TiB (titanium monoboride) (No. 62) by DFT-r2SCAN => E_f -0.89 eV atom⁻¹; vs measured: formation enthalpy -160 kJ/mol (298 K)
Si₂CO₂ (No. 160) by r²SCAN+rVV10 => volume per atom 9.7 Å3/atom
hafnium tin nitride HfSnN₂ (No. 160) by DFT-r2SCAN => total magnetic moment per atom 0.00 Bohr magnetons per atom
tungsten sulfide W₂₆S₅₃ (No. 1) by r²SCAN+D4 => total magnetic moment per atom 0.00 Bohr magnetons per atom
strontium aluminum iridium sulfide Sr₂AlIrS₅ (No. 63) by DFT-r2SCAN => crystallographic density D_x 4.73 g/cm3, E_compound − E_competing phases 184 meV/atom, cohesive energy 4.67 eV atom⁻¹
MnVBO₄ (No. 62) by DFT-HSE06 => E_f -2.44 eV atom⁻¹
BiCu3SnS4 (Cm) by r²SCAN+rVV10 => total magnetic moment per atom 0.00 Bohr magnetons per atom
barium nickel palladium oxide Ba₂NiPdO₅ (No. 2) by DFT-r2SCAN => max. atomic moment 0.72 Bohr magnetons, volume magnetization μ_0M 0.00 T, E(lowest non-FM order) − E(FM) -5 meV per magnetic atom
NaFe₄In₂SbO₁₂ (No. 53) by r²SCAN+U => bulk modulus B_0 171 GPa
magnesium tungsten nitride MgWN₂ (No. 11) by DFT-r2SCAN => crystallographic density D_x 9.82 g/cm3, E_compound − E_competing phases 240 meV/atom, cohesive energy 5.65 eV atom⁻¹, DOS at E_F 0.23 per eV per atom
Ti₃Mn₃GeSi₂ (No. 189) by DFT-r2SCAN => max. atomic moment 3.24 Bohr magnetons, volume magnetization μ_0M 0.67 T, abs((N_↑ − N_↓)/(N_↑ + N_↓)) at E_F 32 %, E(lowest non-FM order) − E(FM) 94 meV per magnetic atom
BaCaIn₄Bi₂Sb₂ (No. 166) by r²SCAN+rVV10 => bulk modulus B_0 39 GPa
dysprosium vanadium oxide DyVO₃ (No. 62) by r²SCAN+U => E_f -3.32 eV atom⁻¹
aluminum bismuth phosphide Al₅BiP₄ (No. 9) by r²SCAN+rVV10 => total magnetic moment per atom 0.00 Bohr magnetons per atom
LaYO₃ (lanthanum yttriate) (No. 148) by DFT-HSE06 => calculated min. direct gap 5.88 eV, calculated E_g (with SOC) 5.45 eV
LiMg₂Cr₈GaC₄ (No. 40) by DFT-r2SCAN => volume per atom 12.2 Å3/atom